As measured, unstrained AlN (2H, P63mc) has a thermal conductivity of 2.85 W/(cm K). As measured, unstrained AlN (P63mc) has a thermal conductivity of 180 W/(m K) (substrate ceramic). As measured, unstrained AlN (hexagonal, P63mc) has a thermal conductivity of 285 W/(m K). We ran r2SCAN on AlN (space group Fm-3m) (under biaxial strain of +1.2% in the (001) plane) and found that its lowest zone-center optical phonon frequency (negative if imaginary) is 422.7 1/cm, its Tr(κ_L)/3 at 300 K is 68.10 W/(m·K), its phonon thermal conductivity perpendicular to the c-axis at 300 K is 64.95 W/(m·K), its phonon thermal conductivity along the c-axis at 300 K is 74.40 W/(m·K) and its direction-averaged lattice contribution to the thermal conductivity at 300 K with every element isotopically pure is 68.14 W/(m·K).
When Ti2N (space group P-3m1) (cell parameters taken from Hf2N) is calculated with HSE12s, the lowest zone-center optical phonon frequency (negative if imaginary) is 188.8 1/cm.
We ran r2SCAN on PtCo2Cu3 (space group P-6m2) and found that its lowest zone-center optical phonon frequency (negative if imaginary) is 43.41 1/cm.
When Pb3SnSe4 (space group R-3m) (under biaxial strain of -2% in the (0001) plane) is calculated with PBEsol, the lowest zone-center optical phonon frequency (negative if imaginary) is 41.10 1/cm.